Comparing methods with experiment: density

meyerhofferite (CaB3O3(OH)5·H2O)
- calculated, r2SCAN+rVV10: 2.22 g/cm³
- lab: 2.116 g/cm³ (meyerhofferite, calculated from X-ray cell)
- lab: 2.12 g/cm³ (meyerhofferite, measured specific gravity)
- lab: 2.125 g/cm³ (meyerhofferite, X-ray density from cell)
- lab: 2.13 g/cm³ (meyerhofferite, X-ray density)

α-oxygen (O)
- calculated, rVV10: 1.537 g/cm³
- calculated, HSE06+D3: 1.407 g/cm³
- lab: 1538 kg/m³, or 1.538 g/cm³ (α)
- lab: 1.53 g/cm³ (α, crystallographic)

Ba3AlAs3 (Cmce)
- calculated, r2SCAN+rVV10: 4.86 g/cm³
- calculated, GGA-PBEsol: 4.966 g/cm³
- calculated, r²SCAN: 4.78 g/cm³
- calculated, GGA-PBE: 4.704 g/cm³
- lab: 4.87 g/cm³ (orthorhombic, 200 K, from X-ray cell)

Rb2NaPdF6 (I4/mmm)
- calculated, r²SCAN: 4.4 g/cm³
- lab: 4.38 g/cm³ (tetragonal, 298 K, X-ray)
- lab: 4.33 g/cm³ (tetragonal, 298 K)